Simulation summary

We ran DFT-PBE on Hf2CN (No. 129) (2:2 superlattice) and found that its density of states N(E) averaged over approximately E_F ± 0.4 eV is 0.197 states/eV per atom. We ran DFT-PBE on Cd2Hg2S3Se (No. 38) (1:1 superlattice) and found that its average volume per atom is 27.5 Å3/atom. We ran PBE+D3(BJ) on an atomically thin sheet of indium(II) sulfide (InS) (parallel-stacked bilayer, S on top of S) and found that its E_vac − E_VBM is 6.20 eV. We ran PET-OMat-S (machine-learned potential) on Cu2TlInSe2S2 (C2) (1 + 1 superlattice) and found that its shear modulus (VRH average) is 20.52 GPa, its E_VRH is 54.59 GPa, its maximum phonon frequency at Γ (simulation cell) is 273.0 cm^-1, its ν_VRH is 0.330, its polycrystalline P-wave velocity is 3.749 km/s and its isotropic aggregate V_S is 1.888 km/s. When MoVTeSSe2 (No. 156) (1:1 superlattice) is calculated with DFT (LDA), the net magnetization is 0.12 μB per atom. We ran PBE+D3(BJ) on a sheet of Sb2SeTe2 (two layers, turned 180°, Se over a deeper Te) (remark: doubtful) and found that its conduction band minimum below the vacuum level is 4.02 eV. We ran DFT-PBEsol on CdHgZn2S2Se2 (No. 156) (1:1 superlattice) and found that its average volume per atom is 23.7 Å3/atom. We ran DFT-PBE on TiGaAl2Sb2As2 (No. 25) (4:4 superlattice) and found that its largest single-site spin moment (m_max) is 0.843 Bohr magnetons. When TiNbRu2 (P4/mmm) is calculated with DFT-PBEsol, the crystal density is 9.654 g/cm³, the mean nearest-neighbour (NN) spacing is 2.652 Å, the unit-cell edge length a is 3.057 Å, the unit-cell edge length c is 6.311 Å and the average distance from Nb to its 14 nearest neighbors is 2.882 Å. We ran r2SCAN+rVV10 on WMoSe2S2 (No. 187) (2:2 superlattice) and found that its formation enthalpy is -0.86 eV atom⁻¹. When LiAg3 (No. 194) is calculated with DFT-PBEsol, the average volume per atom is 16.0 Å3/atom. When InGaSb2 (No. 156) is calculated with MACE-MPA-0 (machine-learned potential), the average volume per atom is 32.9 Å3/atom. We ran rev-vdW-DF2 on a sheet of GeBiSbTe4 (two layers, parallel, Te over Ge) and found that its unit-cell edge length a is 4.277 Å, its mean nearest-neighbour (NN) spacing is 3.004 Å, its vertical distance between the top and bottom atoms is 25.57 Å and its centre-to-centre interlayer spacing is 14.35 Å. When a sheet of Cd2AsI (two layers, turned 180°, I over As) is calculated with PBE+D3(BJ), the interlayer binding energy E_b of the two sheets is 0.195 J/m². When an atomically thin sheet of ScBiSe2Te (bilayer, twist angle 180°, Te above subsurface Se) is calculated with LDA (VWN), the calculated energy gap is 0.00 eV. When AgAuYTlO4 (P-6m2) (2 + 2 superlattice) is calculated with DFT-PBEsol, the average volume per atom is 16.2 Å3/atom. We ran MACE-MPA-0 (machine-learned potential) on LaYH2O4 (No. 6) (1:1 superlattice) and found that its maximum phonon frequency at Γ (simulation cell) is 3683 cm^-1. When MgCdZn2O4 (Pm) (1 + 1 superlattice) is calculated with SevenNet-l3i5 (machine-learned potential), the formation enthalpy is -1.61 eV atom⁻¹. We ran DFT-PBEsol on Ti2Nb2Si3Pd (No. 47) and found that its crystal density is 6.625 g/cm³, its mean nearest-neighbour (NN) spacing is 2.606 Å, its unit-cell edge length a is 3.561 Å, its lattice parameter b is 4.261 Å, its unit-cell edge length c is 7.802 Å and its average distance from Nb to its 12 nearest neighbors is 2.770 Å. We ran DFT-PBE on VNbAsP (Imm2) and found that its formation enthalpy is -0.73 eV atom⁻¹. We ran DFT-PBEsol on Ga2SbAs (No. 115) (2:2 superlattice) (remark: doubtful) and found that its shear modulus (VRH average) is 27.82 GPa, its E_VRH is 71.26 GPa, its ν_VRH is 0.281, its Vickers hardness (empirical model) is 4.200 GPa, its polycrystalline P-wave velocity is 4.089 km/s and its isotropic aggregate V_S is 2.257 km/s. When an atomically thin sheet of gallium(III) antimonide (GaSb) (two monolayers stacked with a 180° twist, antimony above gallium) is calculated with DFT-r2SCAN, the work function is 4.44 eV. We ran PBE+D3(BJ) on an atomically thin sheet of WSTe (parallel bilayer, S-on-W stacking) (remark: doubtful) and found that its conduction band minimum below the vacuum level is 3.01 eV. We ran rSCAN on CoNi2Cu (No. 156) and found that its density of states N(E) averaged over approximately E_F ± 0.4 eV is 0.938 states/eV per atom, its electron spin polarization in an energy window around E_F is -68.78 % and its largest single-site spin moment (m_max) is 2.008 Bohr magnetons. When HfTiMo2CN3 (No. 156) (2:2 superlattice) is calculated with DFT-PBEsol (remark: doubtful), the density of states N(E) averaged over approximately E_F ± 0.4 eV is 0.612 states/eV per atom. We ran DFT-PBEsol on Ru2Co3Ni3 (No. 115) and found that its calculated energy gap is 0.00 eV. When HfZrO4 (I-4m2) (1 + 1 superlattice) is calculated with DFT-PBEsol, the average volume per atom is 14.0 Å3/atom. We ran DFT-PBEsol on Cu2RhNiAl4 (Pmm2) and found that its density of states N(E) averaged over approximately E_F ± 0.4 eV is 0.315 states/eV per atom. When a sheet of Sb2Se2Te (two layers, parallel, Se over Se) is calculated with PBE+D3(BJ), the interlayer binding energy E_b of the two sheets is 0.428 J/m². When TiTaC (No. 65) is calculated with DFT-PBE, the formation enthalpy is -0.64 eV atom⁻¹. When SrCaN (No. 13) (2:2 superlattice) is calculated with PET-OMat-S (machine-learned potential), the formation enthalpy is -0.68 eV atom⁻¹. When Tl2TeCl6 (No. 225) is calculated with PW91, the hole effective mass (harmonic mean over directions) is 4.550 m_0.